Task: estimate the r2SCAN result for phosphorus replacing selenium in Bi2Sc3Se (space group C2/m, #12) (1 in every 6 substituted).
Answer: density of states within about 0.4 eV of the Fermi energy 0.412 states/eV per atom

Task: estimate the PBEsol result for a neutral magnesium-on-niobium antisite in Zn2NbMg (space group P4/mmm, #123) (simulation box of 32 atoms).
Answer: density of states within about 0.4 eV of the Fermi energy 0.346 states/eV per atom